When RaSrCu3AmO7 (Pmm2) is calculated with r²SCAN, the net spin moment is 0.00 μB per atom.

When Ag5Cr2F12 (C2/m) is calculated with r²SCAN+U, the net spin moment is 0.00 μB per atom.